First-principles data

With ωB97X-D3(BJ), we obtain for the ligand redistribution YCl3(g) + AlI3(g) → YCl2I(g) + AlClI2(g) a Y-Cl distance (reacting bond in the first reactant) of 2.43 Å, a Y-Cl Mayer bond order (reacting bond in the first reactant) of 1.02, a Hirshfeld charge on the Y in the first reactant of 0.87 e, a Al-I distance (reacting bond in the second reactant) of 2.43 Å, a Al-I Mayer bond order (reacting bond in the second reactant) of 1.29 and a Hirshfeld charge on the Al in the second reactant of 0.35 e.

With ωB97X-D3(BJ), we obtain for the gas-phase ligand-exchange reaction YCl3 + SiH3N(CH3)2 → Y(N(CH3)2)Cl2 + SiH3Cl a Y-Cl distance (reacting bond in the first reactant) of 2.43 Å, a Y-Cl Mayer bond order (reacting bond in the first reactant) of 1.02, a Hirshfeld charge on the Y in the first reactant of 0.87 e, a Si-N distance (reacting bond in the second reactant) of 1.72 Å, a Si-N Mayer bond order (reacting bond in the second reactant) of 1.11 and a Hirshfeld charge on the Si in the second reactant of 0.34 e.